DFT results

With PET-MAD-S 1.6+D3(BJ) (machine-learned potential), we obtain for an isolated sheet of bismuth selenobromide [No. 186] (number of layers: 1) an energy of cleavage of 0.27 J/m2.
With rVV10, we obtain for an isolated sheet of CuNb2Se6 [No. 12] (N = 2 layers) an energy of cleavage of 0.46 J/m2.